Calculated properties

When Cd4ZnS5 [R3m] is calculated with DFT-r2SCAN, the electron density of states mass is 0.17 m_e, the effective density of conduction states at 300 K is 1.7e+18 per cm³, the distance to the next conduction band is 0.99 eV, the hole mass is 1.0 m_e, the hole density of states mass is 1.9 m_e and the effective density of valence states at 300 K is 6.5e+19 per cm³.

When C7H7IO [Pca21] is calculated with r2SCAN+rVV10, the electron density of states mass is 4.8 m_e, the effective density of conduction states at 300 K is 2.6e+20 per cm³, the distance to the next conduction band is 0.00 eV, the hole mass is 4.2 m_e, the hole density of states mass is 6.5 m_e and the effective density of valence states at 300 K is 4.2e+20 per cm³.

We ran DFT-r2SCAN on Rb2B4O7 [P-1] and found that its electron density of states mass is 0.59 m_e, its effective density of conduction states at 300 K is 1.1e+19 per cm³, its distance to the next conduction band is 0.89 eV, its hole mass is 15 m_e, its hole density of states mass is 16 m_e and its effective density of valence states at 300 K is 1.5e+21 per cm³.

When Tl3PbBr5 [P212121] is calculated with r2SCAN+rVV10, the electron density of states mass is 1.8 m_e, the effective density of conduction states at 300 K is 6.3e+19 per cm³, the distance to the next conduction band is 0.00 eV, the hole mass is 2.1 m_e, the hole density of states mass is 4.9 m_e and the effective density of valence states at 300 K is 2.7e+20 per cm³.

When KAg2BiF8 [P-1] is calculated with DFT-r2SCAN, the electron density of states mass is 16 m_e, the effective density of conduction states at 300 K is 1.6e+21 per cm³, the distance to the next conduction band of its spin is 3.54 eV, the hole mass is 8.7 m_e, the hole density of states mass is 8.7 m_e and the effective density of valence states at 300 K is 6.5e+20 per cm³.

When K2HgZn2H6 [P-1] is calculated with DFT-r2SCAN, the electron density of states mass is 1.6 m_e, the effective density of conduction states at 300 K is 5.3e+19 per cm³, the distance to the next conduction band is 0.33 eV, the hole mass is 1.3 m_e, the hole density of states mass is 3.2 m_e and the effective density of valence states at 300 K is 1.4e+20 per cm³.

When RbKAgSb [P21/m] is calculated with r2SCAN+rVV10, the electron density of states mass is 0.49 m_e, the effective density of conduction states at 300 K is 8.6e+18 per cm³, the distance to the next conduction band is 0.35 eV, the hole mass is 3.0 m_e, the hole density of states mass is 4.1 m_e and the effective density of valence states at 300 K is 2.1e+20 per cm³.

When Ag2Zn2Cl7 [C2/m] is calculated with r2SCAN+rVV10, the electron density of states mass is 3.1 m_e, the effective density of conduction states at 300 K is 1.4e+20 per cm³, the distance to the next conduction band of its spin is 3.71 eV, the hole mass is 3.9 m_e, the hole density of states mass is 6.7 m_e and the effective density of valence states at 300 K is 4.4e+20 per cm³.

We ran DFT-r2SCAN on Na3Al2As3 [Cmcm] and found that its electron density of states mass is 0.51 m_e, its effective density of conduction states at 300 K is 9.2e+18 per cm³, its distance to the next conduction band is 0.09 eV, its hole mass is 0.99 m_e, its hole density of states mass is 1.1 m_e and its effective density of valence states at 300 K is 3e+19 per cm³.

When Na3Ca2TaSe6 [C2/m] is calculated with r2SCAN+rVV10, the electron density of states mass is 1.7 m_e, the effective density of conduction states at 300 K is 5.8e+19 per cm³, the distance to the next conduction band is 0.18 eV, the hole mass is 0.78 m_e, the hole density of states mass is 1.3 m_e and the effective density of valence states at 300 K is 3.6e+19 per cm³.

When Cs6O2BrCl [R3] is calculated with r2SCAN+rVV10, the electron density of states mass is 0.39 m_e, the effective density of conduction states at 300 K is 6e+18 per cm³, the distance to the next conduction band is 0.77 eV, the hole mass is 2.3 m_e, the hole density of states mass is 5.1 m_e and the effective density of valence states at 300 K is 2.9e+20 per cm³.

We ran r2SCAN+U on FePaOsO6 [C2/c] and found that its electron density of states mass is 1.4 m_e, its effective density of conduction states at 300 K is 4.2e+19 per cm³, its distance to the next conduction band of its spin is 0.15 eV, its distance to the conduction bottom of the other spin is 1.62 eV, its hole mass is 6.0 m_e and its hole density of states mass is 7.0 m_e.

When Ba6BiP3 [P21/m] is calculated with r2SCAN+rVV10, the electron density of states mass is 0.75 m_e, the effective density of conduction states at 300 K is 1.6e+19 per cm³, the distance to the next conduction band is 0.07 eV, the hole mass is 0.53 m_e, the hole density of states mass is 0.97 m_e and the effective density of valence states at 300 K is 2.4e+19 per cm³.

We ran r2SCAN+rVV10 on SrHgBr4 [I41/a] and found that its electron density of states mass is 0.37 m_e, its effective density of conduction states at 300 K is 5.5e+18 per cm³, its distance to the next conduction band is 1.12 eV, its hole mass is 4.2 m_e, its hole density of states mass is 11 m_e and its effective density of valence states at 300 K is 9.6e+20 per cm³.

When Fr2RbGdCl6 [Fm-3m] is calculated with r2SCAN+rVV10, the electron density of states mass is 23 m_e, the effective density of conduction states at 300 K is 2.8e+21 per cm³, the distance to the next conduction band of its spin is 0.06 eV, the distance to the conduction bottom of the other spin is 0.80 eV, the hole mass is 3.9 m_e and the hole density of states mass is 12 m_e.

When CdSe (P63mc) is measured, the hole mass is 0.6 m_e (density-of-states). When cubic CdSe [F-43m] is calculated with r2SCAN+rVV10, the electron density of states mass is 0.096 m_e, the effective density of conduction states at 300 K is 7.5e+17 per cm³, the hole mass is 0.75 m_e, the hole density of states mass is 2.1 m_e, the effective density of valence states at 300 K is 7.5e+19 per cm³ and the distance to the next valence band is 0.00 eV.